formula, space group, system, functional, principal ¹³C hyperfine value (smallest in size) [MHz], principal ¹³C hyperfine value (middle in size) [MHz], principal ¹³C hyperfine value (largest in size) [MHz], core-polarization part of the isotropic ¹³C hyperfine coupling [MHz]
3C-SiC, F-43m, "C on Si's site next to a vacancy of Si, 3C polytype, charge -1, spin 3/2, about Cs symmetry, nucleus: C with 3 Si at 1.83 Å, 3.38 Å from the atom with the most spin, mean of 2 alike", hybrid DFT (HSE06), 31.0, 31.1, 80.4, -18.9